trigonal BaCdBiH in P3m1
functional: MACE-MPA-0 (machine-learned potential)
heat of formation: -0.56 eV per atom